Q: What does MS-B86bl give for La1 Na2 Sb1 Te4 (space group P2/m, #10)?
A: The E_f is -0.96 eV/atom.

Q: What does PET-MAD-S 1.6+D3(BJ) (machine-learned potential) give for PdPtSn2S8 (space group P-1) (+3.6% biaxial strain in the (100) plane, other dimensions held) (remark: without LO-TO splitting)?
A: The ω_max(Γ) is 326 1/cm.

Task: estimate the GGA-PBEsol result for C1 Ge3 (space group R-3m, #166) (at the lattice parameters of Si₃C) (remark: without LO-TO splitting).
Answer: ω_max(Γ) 718 1/cm

Task: estimate the GGA-PBEsol result for Ga1 N1 Ti2 (space group R3m, #160).
Answer: Debye temperature from elastic constants 630.0 K